Calculated properties

| Crystal | Symmetry | Method | Remark | Result |
|---|---|---|---|---|
| Bi2 Ge2 Te5 | Cm | DFT-PBEsol | - | V/N 31.3 Å3/atom |
| BiCl (bismuth monochloride) | C2/m | r2SCAN+D3(BJ) | - | mean distance d_avg of the 2 nearest atoms from the Cl site 2.778 Å |
| Ga3P2As | P3m1 | DFT-PBEsol | without LO-TO splitting | maximum zone-center phonon frequency (no LO-TO splitting) 366 cm-1 |
| FeCoP | Pnma | DFT-PBEsol | - | magnetization M 0.65 μ_B/atom |